First-principles data

tetragonal Cu2ZnO4 (I4_1/amd, no. 141); r2SCAN+U; volume per atom 10.9 A^3/atom
rhombohedral CaMgZr2N4 (R3m, no. 160); r2SCAN meta-GGA; volume per atom 13.1 A^3/atom
cubic PtGa (P2_13, no. 198); r2SCAN meta-GGA; volume per atom 14.9 A^3/atom
tetragonal ordered Mg0.5Cd0.25Zn0.25S (I-42m, no. 121); r2SCAN meta-GGA; volume per atom 22.4 A^3/atom